Calculated properties

| compound | system | functional | remark | result |
|---|---|---|---|---|
| amorphous SiO$_{2}$ surface bearing 4.1 OH groups per nm² | inhibitor layer of butyltrihydroxysilane (bound by Si(nBu)(OH)3 + H* → SiC4H11O2* + H2O), lateral cell area 1.45 nm², 0.7 molecules per square nanometre | r2SCAN+rVV10 | one patch of a glass that a learned potential made; the slab has a lower form | highest occupied Kohn-Sham eigenvalue of the slab, measured from the vacuum level -7.35 eV; LUMO energy of the slab relative to the vacuum level -1.31 eV |
| silicon (100)-(2×1) with a single hydrogen on each dimer atom, after 1.7 H per nm² are replaced by chlorine | cell area 1.18 nm² | HSE06//r2SCAN+rVV10 | r2SCAN+rVV10 missed its lab check on level shifts | VBM position of the slab on the absolute vacuum scale -5.86 eV; CBM of the slab vs. vacuum -4.02 eV |
| amorphous Si$_{3}$N$_{4}$ with surface densities of 4.3 NH$_{2}$ and 4.3 NH per nm² | full inhibitor layer of HCOOH (bound by HCOOH + NH2* → CHO2* + NH3), lateral cell area 1.16 nm², 4.3 molecules per square nanometre | r2SCAN+rVV10 | one patch of a glass that a learned potential made; the slab has a lower form | highest occupied Kohn-Sham eigenvalue of the slab, measured from the vacuum level -6.11 eV; LUMO energy of the slab relative to the vacuum level -2.12 eV |